First-principles data

When triclinic MnCl3F4 [P-1] is calculated with r²SCAN+rVV10, the electrons per atom (filled shells, Mn 3d) is 4.6, the band centre from the Fermi level (filled shells, Mn 3d) is -4.23 eV, the electrons per atom (filled shells, Cl 3p) is 4.8, the band centre from the Fermi level (filled shells, Cl 3p) is -2.63 eV, the electrons per atom (filled shells, F 2p) is 5.5 and the band centre from the Fermi level (filled shells, F 2p) is -4.40 eV.
We ran r²SCAN on hexagonal Mg2CuIn [P6_3/mmc] and found that its bulk modulus is 62 GPa.
We ran r²SCAN on tetragonal ScHfAu4 [P4/mmm] and found that its mean Bader basin volume (Sc) is 10.2 Å³, its mean Bader basin volume (Hf) is 12.9 Å³ and its mean Bader basin volume (Au) is 21.7 Å³.
When orthorhombic La6Pd5Pt [Immm] is calculated with r²SCAN, the nearest neighbours (La–Pd) is 3.12 Å and the nearest neighbours (La–Pt) is 3.14 Å.
We ran r²SCAN on tin-119 Mössbauer spectra of hexagonal CaTa6Sn6 [P6/mmm] and found that its mean isomer shift against CaSnO3 or SnO2 is 1.72 mm/s.
When Rb2NaAsO4 [P21/m] is calculated with r²SCAN, the mean Bader basin volume (Rb) is 25.6 Å³, the mean Bader basin volume (Na) is 8.3 Å³, the mean Bader basin volume (As) is 7.9 Å³ and the mean Bader basin volume (O) is 18.0 Å³.
We ran r²SCAN on Cs2Rb2P2O7 [C2/m] and found that its electrons per atom (filled shells, O 2p) is 5.1 and its band centre from the valence band top (filled shells, O 2p) is -2.23 eV.
When cubic Rb6SrCl8 [Fm-3m] is calculated with r²SCAN+rVV10, the electrons per atom (filled shells, Rb 4p) is 6.0, the band centre from the valence band top (filled shells, Rb 4p) is -8.11 eV, the electrons per atom (filled shells, Cl 3p) is 5.8 and the band centre from the valence band top (filled shells, Cl 3p) is -0.38 eV.